Crystal	System	Functional	Remark	Computed gap of the thin slab with its surface states (before the step) [eV]
amorphous SiO2 with 1.4 free OH per nm²	etch step (*O)3Si(OH) + HF(g) + H2O(g) → (*O)3SiF + H2O(g) + H2O(g) (HF replacing OH, with H2O as the proton's relay), at the Si that starts bonded to O at 1.62, O at 1.64, O at 1.64 and O at 1.66 Å, whose 1.62 Å bond breaks, 1.45 nm² cell	r2SCAN+rVV10	one patch of a glass that a learned potential made; one site of one small amorphous model; the surface is metastable, as it has a lower form	5.79